CdZnGe2O6 [R-3] was studied in r²SCAN, averaged at 300 K, where its mean hole mass equals 4.69 mₑ. Zn2ZrO4 [R-3m] was studied in r²SCAN+rVV10, averaged at 300 K, where its mean hole mass equals 1.98 mₑ. tetragonal Ca1 H1 I1 [No. 129] was studied in a calculation of effective masses (r²SCAN on HSE06+D3's structure, without spin-orbit coupling), where its mean hole mass equals 0.67 mₑ, its density-of-states mass of the electrons equals 0.80 mₑ, its electron mass in the lightest direction equals 0.40 mₑ, its electron mass in the heaviest direction equals 0.57 mₑ, its electrons' distance to the next band at their edge equals 0.00 eV and its density-of-states mass of the holes equals 0.95 mₑ. orthorhombic SrSnO3 [Pnma] was studied in r²SCAN, averaged at 300 K, where its mean hole mass equals 2.06 mₑ. Within r²SCAN, averaged at 300 K, monoclinic Li5 O5 Pa1 [No. 12] is found to have a mean hole mass of 2.16 mₑ. Within r²SCAN, averaged at 300 K, FeInN2 [Pna21] is found to have a mean hole mass of 1.07 mₑ. AgFeSe2 [Pna21] was studied in r²SCAN+rVV10, averaged at 300 K, where its mean hole mass equals 0.60 mₑ. Within r²SCAN+rVV10, averaged at 300 K, orthorhombic Ni1 O4 Te1 [No. 65] is found to have a mean hole mass of 3.43 mₑ. tetragonal Cu1 Fe1 S2 [No. 115] was studied in r²SCAN+rVV10, averaged at 300 K, where its mean hole mass equals 1.62 mₑ. trigonal I1 Mg2 Sb1 [No. 164] was studied in r²SCAN+rVV10, averaged at 300 K, where its mean hole mass equals 0.853 mₑ. Within r²SCAN+rVV10, averaged at 300 K, TaO2Br [Cmcm] is found to have a mean hole mass of 2.00 mₑ. cubic Ir1 Sb1 Zr1 [No. 216] was studied in r²SCAN+rVV10, averaged at 300 K, where its mean hole mass equals 0.59 mₑ. trigonal As2 Mn1 Sr1 Zn1 [No. 156] was studied in r²SCAN, averaged at 300 K, where its mean hole mass equals 0.34 mₑ. rhombohedral Br1 Nb1 Se1 [No. 160] was studied in r²SCAN+D4, averaged at 300 K, where its mean hole mass equals 1.16 mₑ. Within r²SCAN, averaged at 300 K, cubic O6 Pa1 Ra2 Y1 [No. 225] is found to have a mean hole mass of 1.17 mₑ. Within r²SCAN+rVV10, averaged at 300 K, orthorhombic Al1 In1 Se3 [No. 36] is found to have a mean hole mass of 1.06 mₑ. tetragonal Ca1 Hf1 N2 [No. 129] was studied in a calculation of effective masses (r²SCAN on HSE06's structure, without spin-orbit coupling), where its mean hole mass equals 0.70 mₑ, its density-of-states mass of the electrons equals 1.10 mₑ, its electron mass in the lightest direction equals 0.26 mₑ, its electrons' distance to the next band at their edge equals 0.21 eV, its density-of-states mass of the holes in r2SCAN equals 1.51 mₑ and its hole mass in the lightest direction equals 0.53 mₑ. Within a calculation of effective masses (r²SCAN on HSE06's structure, without spin-orbit coupling), monoclinic Cd1 O5 Si1 Sn1 [No. 15] is found to have a mean hole mass of 4.79 mₑ, a density-of-states mass of the electrons of 0.34 mₑ, an electron mass in the lightest direction of 0.31 mₑ, an electron mass in the heaviest direction of 0.38 mₑ, an electrons' distance to the next band at their edge of 3.31 eV and a density-of-states mass of the holes of 9.50 mₑ. tetragonal As1 Be1 Na1 [No. 129] was studied in a calculation of effective masses (r²SCAN on HSE06's structure, without spin-orbit coupling), where its mean hole mass equals 0.36 mₑ, its density-of-states mass of the electrons equals 1.70 mₑ, its electron mass in the lightest direction equals 0.36 mₑ, its electron mass in the heaviest direction equals 1.10 mₑ, its electrons' distance to the next band at their edge equals 0.37 eV and its density-of-states mass of the holes equals 1.89 mₑ. chalcopyrite BeGeAs₂ was studied in a calculation of effective masses (r²SCAN on HSE06's structure, without spin-orbit coupling), where its mean hole mass equals 0.32 mₑ, its density-of-states mass of the electrons equals 0.55 mₑ, its electron mass in the lightest direction equals 0.30 mₑ, its electron mass in the heaviest direction equals 0.61 mₑ, its electrons' distance to the next band at their edge equals 0.17 eV and its density-of-states mass of the holes equals 0.91 mₑ. Within a calculation of effective masses (r²SCAN on HSE06's structure, without spin-orbit coupling), orthorhombic Al1 O4 Sb1 [No. 65] is found to have a mean hole mass of 1.38 mₑ, a density-of-states mass of the electrons of 0.32 mₑ, an electron mass in the lightest direction of 0.29 mₑ, an electron mass in the heaviest direction of 0.42 mₑ, an electrons' distance to the next band at their edge of 3.65 eV and a density-of-states mass of the holes of 1.36 mₑ. Within r²SCAN, averaged at 300 K, monoclinic Li2 Na3 O6 Re1 [No. 12] is found to have a mean hole mass of 4.56 mₑ. Within r²SCAN+rVV10, averaged at 300 K, triclinic Br5 Pt1 Rh1 Se1 [No. 2] is found to have a mean hole mass of 2.48 mₑ. tetragonal Ba1 Na2 S4 Sn1 [No. 121] was studied in r²SCAN, averaged at 300 K, where its mean hole mass equals 1.35 mₑ. tetragonal Bi1 La1 O1 S2 [No. 129] was studied in r²SCAN+rVV10, averaged at 300 K, where its mean hole mass equals 0.24 mₑ. Within r²SCAN+rVV10, averaged at 300 K, trigonal Li2 N2 Th1 [No. 164] is found to have a mean hole mass of 0.88 mₑ. wurtzite-derived Mg₂SbN₃ was studied in a calculation of effective masses (r²SCAN on HSE06's structure, without spin-orbit coupling), where its mean hole mass equals 1.08 mₑ, its density-of-states mass of the electrons equals 0.24 mₑ, its electron mass in the lightest direction equals 0.21 mₑ, its electron mass in the heaviest direction equals 0.28 mₑ, its electrons' distance to the next band at their edge equals 2.49 eV and its density-of-states mass of the holes equals 2.12 mₑ. Within r²SCAN, averaged at 300 K, tetragonal ordered Hg₀.₅Zn₀.₅I₂ [No. 82] is found to have a mean hole mass of 1.13 mₑ. monoclinic Br1 I2 Lu1 [No. 12] was studied in r²SCAN+rVV10, averaged at 300 K, where its mean hole mass equals 1.02 mₑ. Within r²SCAN+rVV10, averaged at 300 K, β-CuI [No. 164] is found to have a mean hole mass of 2.24 mₑ. Measurements on CuI (F-43m) find a hole mass of 1.4 m_e (from emission band temperature shift, exciton-electron collision emission). β-NaFeO2-type MgSiN₂ was studied in r²SCAN, averaged at 300 K, where its mean hole mass equals 1.60 mₑ. thortveitite-type Ca₂As₂O₇ was studied in r²SCAN, averaged at 300 K, where its mean hole mass equals 3.35 mₑ.